Calculated properties

DFT (PBE) gives ordered InAs0.75Sb0.25 in Amm2 (under biaxial strain of -4.5% in the (001) plane) a computed bandgap energy of 0.0 eV. DFT (r2SCAN) predicts that Li2NbAsO6 in R3 has a computed bandgap energy of 3.2 eV. DFT (LDA) gives MoSeTe in P-6m2 (+1% biaxial strain in the (0001) plane) a volume per atom of 22 Å³ per atom. MACE-MPA-0 (machine-learned potential) gives ThIrIn in P-62m a shear modulus (VRH average) of 39.10 GPa, an E_VRH of 106.1 GPa, a single-crystal elastic constant C11 of 165.4 GPa, a single-crystal elastic constant C12 of 93.63 GPa, a single-crystal elastic constant C13 of 107.5 GPa and a single-crystal elastic constant C33 of 163.2 GPa. PET-OMat-S (machine-learned potential) predicts that Lu2CH2 in I-4m2 has a volume per atom of 20 Å³ per atom. PET-OMat-S (machine-learned potential) predicts that KMgAs in P4/nmm has a ΔE_f of -0.7 eV/atom. DFT (PBE) gives ordered Mo0.5W0.5O3 in P4mm ([110] axis strained uniaxially by -1.2%) (remark: doubtful: the cells may differ in a second way, such as a distortion that only some of them made, so their differences needn't come from the stated change) a m_h* (harmonic average over directions) of 2.398 m_e. DFT (r2SCAN) predicts that GeSi5 in Imm2 has a m_h* (harmonic average over directions) of 0.203 m_e. DFT (PBE) gives AgAl in P-6m2 a ΔE_f of -0.1 eV/atom. DFT (PBE) gives MgLi2SiS4 in Pmn2_1 a B_0 of 41 GPa. DFT (PBEsol) predicts that LiGaF4 in P-43m has a ΔE_f of -2.7 eV/atom. DFT (r2SCAN) gives In2AlP2As in P3m1 (+3% equibiaxial strain in (0001), other strain components zero) a m_e* of 0.07 m_e.